Simulation summary

| Compound | Functional | Remark | 0 K bond dissociation energy [eV] |
|---|---|---|---|
| dissociation of TeF3 into TeF2 and F in the gas phase | ωB97M-V//ωB97X-D3(BJ) | not checked against measurements | 3.22 |